* alpha-phase Al$_{2}$O$_{3}$ with a clean exposed (0001) plane, ordered monolayer of the carboxylic acid C3H6O2 (R-COOH → RCOO* + H*, R = ethyl, H* on a surface anion), coverage 2.56 molecules nm⁻², 1 per surface cell: optB88-vdW on rev-vdW-DF2 geometries (remark: not checked against measurements) monolayer formation energy per molecule from the uncoated substrate and the vapor (negative values favorable) -2.49 eV
* adsorbate-free Cu(111) surface, ordered monolayer of the phosphonic acid C6H6F9O3P (R-PO(OH)2 → RPO3H* + ½ H2, R = 1H,1H,2H,2H-perfluorohexyl), coverage 3.04 molecules nm⁻², 1 per surface cell: r2SCAN+rVV10 on rev-vdW-DF2 geometries (remark: not checked against measurements) monolayer formation energy per molecule from the uncoated substrate and the vapor (negative values favorable) -2.01 eV, work function of the surface without the monolayer 4.94 eV
* bare monoclinic HfO$_{2}$(001) substrate, ordered monolayer of the phosphonic acid C10H6F17O3P (R-PO(OH)2 → RPO3H* + H*, R = 1H,1H,2H,2H-perfluorodecyl, H* on a surface anion), coverage 2.53 molecules nm⁻², 2 per surface cell: optB88-vdW on rev-vdW-DF2 geometries (remark: not checked against measurements; protons moved, so the layer isn't quite the equation's product; includes a rearrangement of the surface) monolayer formation energy per molecule from the uncoated substrate and the vapor (negative values favorable) -5.02 eV